{"compound": "Cu2Ti5Nb4O21", "space_group": "C2", "method": "HSE", "magnetic moment per atom [μ_B/atom]": 0.00}
{"compound": "V4C3", "space_group": "Cmmm", "method": "r²SCAN", "magnetic moment per atom [μ_B/atom]": 0.00}
{"compound": "PrFeO4", "space_group": "C2/c", "method": "r²SCAN", "remark": "4f moments left out", "magnetic moment per atom [μ_B/atom]": 0.00}
{"compound": "K2CuCdSiAs3", "space_group": "Pm", "method": "r²SCAN+rVV10", "magnetic moment per atom [μ_B/atom]": 0.00}
{"compound": "BiHfTaMoS6", "space_group": "P6_3/m", "method": "GGA-PBEsol", "magnetic moment per atom [μ_B/atom]": 0.00}
{"compound": "AlSi4C4N", "space_group": "Cmc2_1", "method": "r²SCAN", "magnetic moment per atom [μ_B/atom]": 0.00}
{"compound": "La2Pd2O5", "space_group": "P42/m", "method": "r²SCAN", "magnetic moment per atom [μ_B/atom]": 0.00}
{"compound": "Li2SrO", "space_group": "P4/nmm", "method": "r²SCAN", "magnetic moment per atom [μ_B/atom]": 0.00}
{"compound": "Tl2Pb3O4", "space_group": "C2/c", "method": "r²SCAN", "magnetic moment per atom [μ_B/atom]": 0.00}
{"compound": "WSiP3", "space_group": "P-3m1", "method": "r²SCAN+D4", "magnetic moment per atom [μ_B/atom]": 0.00}
{"compound": "Ni2V2TeSeBr4", "space_group": "P3m1", "method": "r²SCAN", "magnetic moment per atom [μ_B/atom]": 0.00}
{"compound": "LaMn2Ge2", "space_group": "I4/mmm", "method": "r²SCAN", "magnetic moment per atom [μ_B/atom]": 0.00, "experiment": "saturation moment per atom = 0.6 μB (ThCr2Si2 type, powder, 4.2 K, at 20 kOe, Faraday method)"}
{"compound": "InSnTaO6", "space_group": "P4_2nm", "method": "r²SCAN", "magnetic moment per atom [μ_B/atom]": 0.00}
{"compound": "InIrS3", "space_group": "I4_1/amd", "method": "GGA-PBEsol", "magnetic moment per atom [μ_B/atom]": 0.00}
{"compound": "Cu2InGaO4", "space_group": "P-3m1", "method": "r²SCAN+rVV10", "magnetic moment per atom [μ_B/atom]": 0.00}
{"compound": "Na12Mg8GeTe12", "space_group": "Im-3", "method": "r²SCAN", "magnetic moment per atom [μ_B/atom]": 0.00}
{"compound": "La2SnSe", "space_group": "P4/mmm", "method": "r²SCAN+rVV10", "magnetic moment per atom [μ_B/atom]": 0.00}
{"compound": "Sc5AsTe5", "space_group": "C2/m", "method": "r²SCAN+rVV10", "magnetic moment per atom [μ_B/atom]": 0.00}
{"compound": "CuPS", "space_group": "Pnma", "method": "r²SCAN+rVV10", "magnetic moment per atom [μ_B/atom]": 0.00}
{"compound": "RbCrV3O8", "space_group": "Cm", "method": "r²SCAN+U", "remark": "the magnetic order is undecided", "magnetic moment per atom [μ_B/atom]": 0.46}
{"compound": "AgBe2AlTe4", "space_group": "I-4", "method": "r²SCAN+rVV10", "magnetic moment per atom [μ_B/atom]": 0.00}
{"compound": "GeS", "space_group": "P6_3mc", "method": "HSEsol", "magnetic moment per atom [μ_B/atom]": 0.00}
{"compound": "NaAg3Si2O6", "space_group": "Pca21", "method": "r²SCAN+rVV10", "magnetic moment per atom [μ_B/atom]": 0.00}
{"compound": "Sc2TiB5", "space_group": "Cmcm", "method": "r²SCAN", "magnetic moment per atom [μ_B/atom]": 0.00}
{"compound": "CuAlSi2As4", "space_group": "I-42m", "method": "r²SCAN", "magnetic moment per atom [μ_B/atom]": 0.00}
{"compound": "HgZn2Sb3", "space_group": "Pbca", "method": "r²SCAN", "magnetic moment per atom [μ_B/atom]": 0.00}
{"compound": "CdBe5Te6", "space_group": "P31m", "method": "HSE", "magnetic moment per atom [μ_B/atom]": 0.00}
{"compound": "hexagonal TaSi2", "method": "r²SCAN", "magnetic moment per atom [μ_B/atom]": 0.00}
{"compound": "MgZrTe2", "space_group": "P63/mmc", "method": "r²SCAN+rVV10", "magnetic moment per atom [μ_B/atom]": 0.00}
{"compound": "BiCd2SbI4", "space_group": "R3m", "method": "r²SCAN+rVV10", "magnetic moment per atom [μ_B/atom]": 0.00}
{"compound": "RbCu2PSe4", "space_group": "P3_121", "method": "r²SCAN", "magnetic moment per atom [μ_B/atom]": 0.00}
{"compound": "Sc3Rh4Al", "space_group": "P4/mmm", "method": "r²SCAN", "magnetic moment per atom [μ_B/atom]": 0.00}